Computed values

According to PBEsol ΔSCF on r2SCAN+rVV10 geometries, a surface Al atom (bonded to 3 N, and to F of the adsorbate; 0.8 Å below the adsorbate-free surface's top heavy atom; one of 3 alike) beside reacted F2 (split into 2 × F (on Al)) on clean AlN(10-10) (coverage 1.08 per nm²) (remark: its lab check passed, but had no case like this; other products may be lower) has an Al 2p3/2 binding energy shift relative to the substrate peak of 0.62 eV.